DFT results

GGA-PBEsol gives In₃AlGa₂As₆ [P31m] an enthalpy of formation of -0.24 eV atom⁻¹.

r2SCAN+rVV10 gives CrRuCl3Br3 [R3] (remark: doubtful: it includes the strain energy of another functional's geometry) an enthalpy of formation of -1.05 eV atom⁻¹.